According to MACE-MPA-0 (machine-learned potential), Ca2YS3 in P-3m1 has an elastic modulus C$_{44}$ of 55.27 GPa, a Poisson's ratio (Voigt–Reuss–Hill average) of 0.222, a longitudinal wave speed c$_{L}$ in a polycrystal of 6.213 km s⁻¹, a transverse acoustic velocity v$_{T}$ in polycrystalline form of 3.713 km s⁻¹ and a Debye temperature from elastic constants of 433.5 K.
According to rVV10, monoclinic Ti$_{2}$Hf$_{3}$S$_{5}$Se$_{5}$ in #8 (-1% equibiaxial strain in (010)) has a cell volume per atom of 22.9 Å^3/atom.